Ti$_3$Cu$_4$ intermetallic [I4/mmm], under uniaxial strain of -0.8% in the [001] direction
functional: PBEsol+DMFT
largest lasting moment of a d shell in the paramagnet: 0.360 μB
largest instantaneous moment of a d shell: 1.698 μB
mass enhancement of the quasiparticles: 1.337

BaRuPtO$_6$ (barium ruthenium platinum oxide) [P$\bar{3}$1c]
functional: PBEsol+DMFT
largest lasting moment of a d shell in the paramagnet: 1.617 μB
largest instantaneous moment of a d shell: 2.191 μB

VPt$_3$ intermetallic [Pmmn]
functional: PBEsol+DMFT
largest lasting moment of a d shell in the paramagnet: 0.330 μB
largest instantaneous moment of a d shell: 1.904 μB
mass enhancement of the quasiparticles: 1.168

Fe$_2$HfYCGe$_2$ [Cm]
functional: PBEsol+DMFT
largest lasting moment of a d shell in the paramagnet: 0.234 μB
largest instantaneous moment of a d shell: 1.739 μB
mass enhancement of the quasiparticles: 1.237

Cr$_3$Te$_4$ (chromium telluride) [R$\bar{3}$], constrained to the Cr$_3$Se$_4$ lattice
functional: PBEsol+DMFT
largest lasting moment of a d shell in the paramagnet: 0.181 μB
largest instantaneous moment of a d shell: 1.919 μB
mass enhancement of the quasiparticles: 1.202

Fe$_3$Ga intermetallic [Pm$\bar{3}$n]
functional: PBEsol+DMFT
largest lasting moment of a d shell in the paramagnet: 1.691 μB
largest instantaneous moment of a d shell: 2.311 μB
mass enhancement of the quasiparticles: 4.177

Sc$_4$CoCu$_3$ intermetallic [P4/mmm]
functional: PBEsol+DMFT
largest lasting moment of a d shell in the paramagnet: 0.346 μB
largest instantaneous moment of a d shell: 1.446 μB
mass enhancement of the quasiparticles: 1.215

H$_4$MnP$_3$NS$_6$ [R3]
functional: PBEsol+DMFT
largest lasting moment of a d shell in the paramagnet: 4.809 μB
largest instantaneous moment of a d shell: 4.830 μB

Fe$_4$Ni$_2$GaSn intermetallic [P$\bar{4}$m2]
functional: PBEsol+DMFT
largest lasting moment of a d shell in the paramagnet: 2.427 μB
largest instantaneous moment of a d shell: 2.662 μB

Cr$_6$InP (chromium indium phosphide) [Pm$\bar{3}$]
functional: PBEsol+DMFT
largest lasting moment of a d shell in the paramagnet: 0.177 μB
largest instantaneous moment of a d shell: 1.962 μB
mass enhancement of the quasiparticles: 1.286

WCr2PtC [P4/mmm], +0.5% biaxial strain in the (001) plane
functional: PBEsol+DMFT
largest lasting moment of a d shell in the paramagnet: 0.861 μB
largest instantaneous moment of a d shell: 2.198 μB
mass enhancement of the quasiparticles: 1.728

NbMo$_2$CrN$_2$ (niobium molybdenum chromium nitride) [P4mm], (001) in-plane biaxial strain of +2%
functional: PBEsol+DMFT
largest lasting moment of a d shell in the paramagnet: 2.517 μB
largest instantaneous moment of a d shell: 2.973 μB

Pd$_3$Se$_4$ (palladium selenide) [C2/m], under uniaxial strain of -1.5% in the [100] direction
functional: PBEsol+DMFT
largest lasting moment of a d shell in the paramagnet: 0.056 μB
largest instantaneous moment of a d shell: 0.931 μB
mass enhancement of the quasiparticles: 1.059

MnPd$_3$PtNi$_3$ intermetallic [P$\bar{4}$m2], constrained to the MnFe$_3$PtNi$_3$ lattice
functional: PBEsol+DMFT
largest lasting moment of a d shell in the paramagnet: 3.384 μB
largest instantaneous moment of a d shell: 3.576 μB

C$_{12}$H$_{12}$Br$_4$CuN$_2$ [P$\bar{1}$]
functional: PBEsol+DMFT
largest lasting moment of a d shell in the paramagnet: 0.048 μB
largest instantaneous moment of a d shell: 0.348 μB
mass enhancement of the quasiparticles: 1.014

V$_2$FeNi$_5$ intermetallic [Cmmm], constrained to the V$_2$FePt$_5$ lattice
functional: PBEsol+DMFT
largest lasting moment of a d shell in the paramagnet: 2.350 μB
largest instantaneous moment of a d shell: 2.655 μB